Si on C's site near the interface of SiO2 on 4H-SiC(1-100), 0.7 Å into the 4H-SiC from interface 1, at a site bonded to 4 Si by r2SCAN meta-GGA (remark: one site in one model; includes a wider rearrangement of the stack; the same calculation in HSE06 missed its lab check) -> E(+2/+1) − E_V in terms of the 4H-SiC valence band edge 0.19 eV